{"formula": "TbAg2Si2(100) surface", "sg": "I4/mmm", "case": "4.1 Å thick layer", "xc": "GGA-PBEsol", "magnetic moment per atom [Bohr magnetons per atom]": 1.18}